{"formula": "fcc copper", "case": "+2% [001] uniaxial strain, lateral dimensions fixed", "xc": "HISS", "calculated band gap [eV]": 0.00, "lab value": "unstrained Cu (Fm-3m): band gap 0 eV (a metal, no gap)"}